Simulation summary

Within HSE06, Cu2BeGeS4 (I-4) is found to have a calculated lowest direct bandgap of 2.33 eV and a calculated E_g (with SOC) of 2.20 eV.
Within r²SCAN, ε-SnAg3 (Pmmn) is found to have a K_0 of 90 GPa.